compound & space group & case & theory & remark & result \\
\hline
the Σ5 (310)[001] symmetric tilt grain boundary in bcc Mo & - & - & RPBE & not checked against measurements & W_sep 4.23 J/m2 \\
H-transfer step from adsorbed CH3NH2 to the Cu(111) surface, CH3NH2* → CH2NH2* + H* & - & - & RPBE//rev-vdW-DF2 & not checked against measurements & energy of reaction with all species adsorbed separately 1.14 eV \\
amorphous GaZnO_x (Ga/Zn = 1/2) & - & H atom (neighbours Zn at 1.85 Å (which has 4 O), Zn at 1.86 Å (4 O); nearest O at 2.37 and 2.47 Å) with the most spin in its sphere at interstitial H (charge 0; as H on metal; nearest metals Zn at 1.9 Å, Zn at 1.9 Å, Zn at 2.8 Å, Ga at 2.9 Å and Ga at 3.4 Å) & HSE06 on r2SCAN geometries & a learned potential made the glass; the structure isn't a minimum in HSE06; this form is never the stable one in HSE06 & integrated s spin density within the atom's PAW sphere 0.263 electrons \\
the aqueous cleavage of the Si-Cl bond of SiCl3-Cl by F⁻ & - & 3 further explicit waters, etchant at 1 mol/L, associative path & ωB97M-V/C-PCM//B3LYP-D4 & this method missed its lab check; in ωB97M-V/SMD it lies below a neighboring minimum, so is no barrier from that side & free energy of the Si–F bond-forming transition state TS1 relative to the isolated reactants at 25 °C 42.8 kJ/mol \\
low-cristobalite SiO2(101) carrying 4.9 single silanol (≡Si–OH) sites per nm² & - & etch step (*O)3Si(OCH3) + HF(g) → (*O)2SiF(OCH3) + *OH (HF breaking the Si-O back bond), 1.63 nm² surface cell & HSE06-D3(BJ)//r2SCAN+rVV10 with a CCSD(T) cluster correction & not checked against measurements & E_ads of the reactant (negative if bound) -0.66 eV; energy change on forming the product from the separated reactants 0.39 eV \\
α-Al2O3 & R-3c & Ge on Al's site, charge -3, Ge relaxed off the site, no free-carrier scattering, 1e20 defects/cm³, averaged over directions & PBEsol (partly with r2SCAN force constants) + T-matrix and Boltzmann transport & the same calculation in r2SCAN missed its lab check on dopants that give free carriers; may not be converged in the phonon mesh & lattice thermal conductivity κ_L at 300 K in the mass-only approximation for defect scattering 31.6 W m-1 K-1 \\
the gas-phase reaction BMe2(OH) → BMe2 + OH & - & - & PBE0-D3(BJ) & - & d(B-O) to the leaving ligand in the reactant 1.365 Å; sum of Wiberg-Mayer bond orders to the leaving ligand 1.22; compliance-based force constant of the bond that breaks 620 N/m; net Bader charge on the leaving group in the reactant -0.79 e; electronic bond dissociation energy without fragment relaxation 630 kJ/mol \\
amorphous Ga-Zn oxide (Ga:Zn = 1:1) & - & O atom (bonded to 2 Ga and 2 Zn at 1.82 to 2.39 Å), defect-free, quenched sample 1 & HSE06 on r2SCAN geometries & such values missed their lab check; a learned potential made the glass & ¹⁷O C_Q -4.40 MHz \\
diamond cubic Si & Fd-3m & Al on Si's site next to a vacancy of Si, charge -1, spin 1, about D3d symmetry, nucleus: Al with 6 Si at 2.74 to 2.76 Å, part of the defect, 2.74 Å from the atom with the most spin & HSE06 & the ground state is unsure; the isotropic part lacks core polarization & a_iso(²⁷Al) -75.9 MHz; ²⁷Al dipolar hyperfine coupling b (A_∥ = a_iso + 2b) 0.79 MHz \\
freestanding ZrO2 membrane with (111) faces and 5 cation layers, derived from the monoclinic P21/c polymorph & - & uncapped, lattice free to relax in plane, pre-relaxation areas & PBEsol on r2SCAN+rVV10 geometries & not checked against measurements & surface energy (mean of both faces) 1.22 J/m2; energy measured from that of the bulk P21/c monoclinic structure 374.6 meV per cation; magnitude of the vacuum-level step across the film 0.00 eV \\
IrAl & Pm-3m & Cu on Al's site at the antiphase boundary on (110), with a shift of 1/2[1-11], after sliding sideways from the ideal structure & r²SCAN & not checked against measurements; the reference site may not be converged & E_seg at the site nearest the fault plane, negative for binding 0.776 eV; minimum segregation energy among sites near the fault, negative if attractive 0.399 eV \\
a shorted capacitor of tetragonal (P4mm) KNbO3 (001) between Ni-ended NiAl(001) electrodes & - & 17 cation planes thick, ending in NbO2, CsCl-type NiAl strained to fit the film, abrupt single-domain model, planes counted from the interface that the polarization points away from & r2SCAN+rVV10 & not checked against measurements & out-of-plane component of the cation–anion relative polar displacement for cation layer 7 0.13 Å; out-of-plane component of the cation–anion relative polar displacement for cation layer 8 0.08 Å; out-of-plane component of the cation–anion relative polar displacement for cation layer 9 0.13 Å; out-of-plane component of the cation–anion relative polar displacement for cation layer 10 0.08 Å; out-of-plane component of the cation–anion relative polar displacement for cation layer 11 0.12 Å; out-of-plane component of the cation–anion relative polar displacement for cation layer 12 0.07 Å \\
CaF2 & Fm-3m & O on F's site next to O on F's site, charge 0, atom: Ca with 2 O at 2.25 to 2.26 Å and 6 F at 2.30 to 2.38 Å, 2.3 Å from the defect & PBEsol ΔSCF on r2SCAN geometries & such values missed their lab check, which had only other elements & Ca 2p core-level shift (CLS) referenced to the ideal bulk crystal -0.95 eV \\
clean (111) surface of platinum & - & one impact of a neutral 4 eV Xe atom, 45° off-normal incidence, aimed along a line 1.69 Å from one top-layer Pt atom and 0.41 Å from another, substrate temperature 0 K, depths relative to the highest substrate atom, negative above it & r2SCAN molecular dynamics & one trajectory, not a mean & kinetic energy carried by the projectile 143 fs into the trajectory 2.21 eV; kinetic energy carried by the projectile 179 fs into the trajectory 2.50 eV; kinetic energy carried by the projectile 245 fs into the trajectory 2.88 eV; kinetic energy carried by the projectile 305 fs into the trajectory 2.86 eV; kinetic energy carried by the projectile 365 fs into the trajectory 2.82 eV; kinetic energy carried by the projectile 425 fs into the trajectory 2.78 eV \\
wurtzite GaN alloyed with Zn and Hf at 12.5% and 12.5% of the cation sites, respectively & - & no applied stress, one quasirandom Ga36Zn6Hf6N48 supercell, lowest-energy route found for polarity inversion of 48 f.u., path unconstrained & r²SCAN & not checked against measurements & activation barrier for ferroelectric switching 87.5 meV per formula unit \\
monomeric trimethylaluminum on bare IrO2(110) & - & molecular adsorbate, areal density 0.83 nm⁻² & vdW-DF2 & the same calculation in r2SCAN+rVV10 missed its lab check; the thin slab distorts; counts from the monomer, though the vapour can be largely dimers; at best metastable, as a reacted form is lower in r2SCAN+rVV10 & E_ads (negative for stable adsorption) -1.34 eV \\
OH-terminated amorphous HfO2 (6.7 OH nm⁻²) & - & reaction O-H* + HfCp(NMe2)3 → O-Hf(C5H5)(NMe2)2* + HNMe2 (HfCp(NMe2)3 = (cyclopentadienyl)tris(dimethylamido)hafnium) at a full inhibitor layer of (dimethylamino)trimethylsilane (bound by SiMe3(NMe2) + H* → SiC3H9* + C2H7N; 2.5 per nm²), 1.19 nm² supercell & r2SCAN+rVV10 & a surface atom is drawn up, over an unknown barrier; an unconfirmed saddle; one patch of a glass that a learned potential made & transition-state Bader charge of the reacting O atom -1.32 e; transition-state Bader charge of the reacting H atom 0.57 e; transition-state Bader charge of the reacting Hf atom 2.43 e; transition-state Bader charge of the reacting N atom -1.22 e \\
β-Si3N4 (0001) facet functionalized with NH2 at 6.0/nm² and NH at 6.0/nm² & - & N atom (in C6H16HfN2; bonded to 2 C and Hf; one of 2 alike) of the adsorbed product of the step N-H* + N-Hf(NEtMe)3* → (N)2Hf(NEtMe)2* + HNEtMe (earlier: Hf(NEtMe)4 binds at N-H and loses NEtMe as HNEtMe), coverage = 0.67/nm2 & PBEsol ΔSCF on r2SCAN+rVV10 geometries & not checked against measurements; the product may have lower forms & binding-energy offset of the N 1s photoemission line from that of N bonded to one Hf and 2 C in Hf(NMeEt)4 gas -1.29 eV \\
model native oxide of W: a-WO3, 4.1 OH nm⁻² & - & reaction O-H* + Hf(NMe2)4 → O-Hf(NMe2)3* + HNMe2 (Hf(NMe2)4 = tetrakis(dimethylamido)hafnium) at a full inhibitor layer of trimethoxy(propyl)silane (bound by Si(nPr)(OMe)3 + H* → SiC5H13O2* + CH4O; 2.0 per nm²), less one molecule per cell,, at a gas pressure of 10 Pa, in a 1.46 nm² simulation cell & transition-state theory on HSE06-D3(BJ)//r2SCAN+rVV10 & not checked against measurements; from a constrained structure, not a true saddle; one patch of a glass that a learned potential made; with estimated vibrations & Arrhenius activation energy of the surface reaction starting from the adsorbed state at 250 °C 0.22 eV; log k (base 10, k in s⁻¹) for the surface reaction from the adsorbed state at 250 °C 7.8; log10(k_−1/s⁻¹) for the reverse step at 250 °C 2.1; log10 of the probability of reaction per gas-surface collision at 250 °C -1.5 \\
amorphous In-Ga-Zn-O (In:Ga:Zn = 2:3:1) & - & Ga atom (bonded to 4 O; 3.86 Å from the defect) at an O vacancy holding one H (charge -1; as H on metal; the missing O was bonded to 2 In, 1 Ga and 1 Zn; nearest metals In at 1.5 Å, In at 1.8 Å, In at 2.6 Å, In at 2.8 Å and Ga at 3.4 Å) & r²SCAN & not checked against measurements; a learned potential made the glass; metals trap two of the electrons, and in HSE06 such forms are almost never as stable as charge +1; without the cell's charged background, about 0.2 eV higher per unit of positive charge; with the core hole its sign may differ & Ga 1s binding energy shift in the initial-state approximation, relative to the Ga mean in the pristine film -0.17 eV; initial-state Ga 1s core-level shift (CLS) from the same atom's binding energy in the pristine structure 0.15 eV \\
clean (110) surface of tungsten & - & one impact of a neutral 25 eV Ar atom, incidence along the surface normal, impact parameter 0.87 Å with respect to first-layer W and 0.84 Å with respect to W at 2.1 Å depth, surface temperature 0 K, depth counted downward from the top host atom & r2SCAN molecular dynamics & one trajectory, not a mean & kinetic energy carried by the projectile 36.6 fs into the trajectory 9.65 eV; kinetic energy carried by the projectile 45.7 fs into the trajectory 10.79 eV; kinetic energy carried by the projectile 62.5 fs into the trajectory 14.39 eV; kinetic energy carried by the projectile 77.8 fs into the trajectory 15.20 eV; kinetic energy carried by the projectile 85.4 fs into the trajectory 15.28 eV; kinetic energy carried by the projectile 100.5 fs into the trajectory 15.28 eV \\
SiO2 film on the Si(001) substrate in model 2 & - & O atom (bonded to 2 Si at 1.61 to 1.65 Å with an angle of 149°; 3.4 Å from the defect's centre; 0.6 Å into the amorphous SiO2 from the interface) at a Si dangling bond (backed by three Si, a centre of the Pb family) (charge -1; 0.9 Å into the Si from the interface) in a stack & HSE06 ΔSCF & atoms' shifts narrowly missed their lab check; one small model of the interface & O 1s chemical shift from the average binding energy in the bulk-like region of the amorphous SiO2 in the absence of the defect -1.70 eV \\
β-gallium oxide & - & Vac_O–Vac_O center, O sites: CN = 3 to Ga, d_avg = 1.91 Å, and CN = 3 to Ga, d_avg = 1.87 Å, M = 0 μB (q = +2), 1 μB (q = +1) & DD-r2SCAN & one charge is never the lowest (negative U); from an extrapolated curve; such values missed their lab check & reorganization energy in charge state +1, from the optimized geometry of charge state +2 1.29 eV; Huang–Rhys factor in charge state +1, starting from the geometry of charge state +2 54 \\
gaseous SiHMe & - & name: hydrido(methyl)silicon & CCSD(T)//ωB97X-D3(BJ) & - & AEA 0.70 eV \\
GB diffusion of Si in fcc Al, Σ9 (221)[1-10] symmetric tilt boundary & - & - & GGA-PBEsol & the same calculation in r2SCAN missed its lab check & activation energy Q for diffusion parallel to [1-10], incl. any defect formation 0.68 eV; activation energy Q for diffusion parallel to [11-4], incl. any defect formation 1.03 eV; minimum activation energy over directions, referenced to bulk diffusion -0.60 eV; activation energy in the easiest direction minus the bulk value, plus the segregation energy -0.80 eV \\
cubic cobalt disilicide (CoSi2) & Fm-3m, #225 & point defect Mo_Si, element-rich limits at μ_i = μ_i(pure element) or where a vacancy formation energy reaches zero, other compounds neglected & PBEsol on r2SCAN geometries & not checked against measurements & heat of solution of bulk molybdenum at the Co-rich limit 0.04 eV; heat of solution of bulk molybdenum at the Si-rich limit 0.90 eV \\
gaseous AcOH⁺ & - & doublet, cation of: acetic acid & ωB97X-D3(BJ) & - & zero-point vibrational energy (ZPVE) 1.644 eV; lowest harmonic vibrational wavenumber 114 cm^-1; highest harmonic vibrational frequency 3678 cm^-1 \\
amorphous AlN & - & reaction Al-N + NH3 → Al-NH2 + H-N of one molecule with one Al-N bond, at one 1.86 Å bond picked for a low transition state, with the attacked Al bonded to 4 N, and the leaving N to 4 Al at angles of 86°, 107° and 162° to the bond, at the transition state & r2SCAN+rVV10 & a learned potential made the glass; other bonds change too; the attacked bond doesn't fully break & net atomic charge on the attacked Al (Bader) 2.41 e; atoms-in-molecules (AIM) net charge of the leaving nitrogen -2.29 e; q_Bader(N of the molecule) -1.59 e; Bader effective charge of the H atom that undergoes transfer 0.49 e \\
CH3C(CH2)CC(CH2)CH3* + O* → CH3C(CH)CC(CH2)CH3* + OH* step on the (10-11) surface of Ru & - & - & rev-vdW-DF2 & not checked against measurements & energy of reaction with all species adsorbed separately 0.09 eV \\
non-crystalline SiOCN with 11 atom % H (represented by Si40O40N18C10H14) & - & reaction Si-O + HF → Si-F + H-O of one molecule with one Si-O bond, cleavage of one 1.64 Å bond chosen for a low-lying product, between an attacked Si bonded to 3 O and 1 C and a leaving O bridging 2 Si at an angle of 144° & transition-state theory on r2SCAN+rVV10 & not checked against measurements; the glass is a bond-switching model; no tunnelling or back reaction & log₁₀(k_0/s⁻¹) at 900 °C, with the zero-point term absorbed into the prefactor k_0 13.2 \\
gas-phase dissociative electron attachment e⁻ + Ti(CF3)(OMe)3 → Ti(CF3)(OMe)2⁻ (rearranged) + OCH3 & - & - & PBE0-D3(BJ)//ωB97X-D3(BJ) & not checked against measurements & thermochemical threshold at 0 K 1.52 eV \\
GaF3(01-12) carrying one additional GaF3 formula unit & - & reaction GaCl3* → GaCl3(g) at the added Ga atom (originally bonded to 6 F), 2.01 nm² surface cell & rev-vdW-DF2//r2SCAN+rVV10 & not checked against measurements & etch product desorption energy 1.70 eV \\